With HSE06 hybrid DFT, we obtain for a neutral O vacancy (Vac_O) in O6 Ta2 V1 [#162] (27-atom host supercell) a calculated largest spacing between adjacent energy levels near the Fermi level of 1.435 eV, a calculated occupied-unoccupied gap of 1.435 eV, a net spin magnetisation per cell of 9 μ_B and a highest spin magnetic moment among all atomic sites of 2.675 μ_B.

With r2SCAN meta-GGA, we obtain for the (100) surface plane of Al2 Ni1 Y1 [#65] (4.2 Å thick film) a density of states within about 0.2 eV of the Fermi energy of 0.888 states/eV per atom.

Calculations on the (11-20) surface plane of Ag1 Ga1 Zn2 [#160] (5.8 Å thick film) with HSE06 hybrid DFT yield a calculated energy band gap of 0.00 eV.

With DFT (PBEsol), we obtain for Cr substituting for V in V2MoSi [P42/mmc] (1 in 16) (remark: doubtful: the average over energy may be far from the value at the Fermi level itself, and can even change the other way) a density of states within about 0.4 eV of the Fermi energy of 0.709 states/eV per atom.

Calculations on Au1 Ca3 Ge2 In3 [#189] with optB88-vdW (remark: doubtful: it includes the strain energy of another functional's geometry) yield a ΔHf of -0.64 eV per atom.

Calculations on the (110) surface plane of Rh1 Ru1 Zr4 [#123] (4.6 Å thick film) with r2SCAN meta-GGA yield a surface energy per unit area of 1.75 J/m².

Calculations on the (101) surface of Ca5Zn4Ga [P4/mmm] (7.1 Å film) with HSE06 hybrid DFT yield a density of states within about 0.2 eV of the Fermi energy of 0.617 states/eV per atom.

Calculations on V5Co [Cmmm] with vdW-DF3-opt2 yield a density of states within about 0.2 eV of the Fermi energy of 0.967 states/eV per atom.

With DFT (PBEsol), we obtain for Al2 Ca1 Rh2 [#127] a calculated energy band gap of 0.00 eV.

Calculations on an Au-for-Ni substitution (Au_Ni) in Ag3 Cu2 Ni1 Sn2 [#115] (substituted fraction x = 1/4) with BEEF-vdW (remark: doubtful: it includes the strain energy of another functional's geometry) yield a ΔE_sub of -0.26 eV.

With r2SCAN meta-GGA, we obtain for the (001) surface of PbCdOCl2 [P21/c] (8.9 Å film) an E_vac − E_VBM of 6.69 eV.

With r2SCAN+rVV10, we obtain for Co1 Pd1 Ti2 [#65] a mean atomic volume of 13.9 Å3/atom.